gaseous CClBr3⁻, doublet, anion of: tribromochloromethane
functional: ωB97X-D3(BJ)
largest Br-C-Cl angle: 111 degrees